trigonal TiTaW$_2$ [P$\bar{3}$m1], Hf-on-Ti substitution (HfTi) (next to 6 Ta and 8 W), 11.1% Hf by DFT (PBEsol) => N(E) within ~0.4 eV of E$_F$ 0.979 states/eV per atom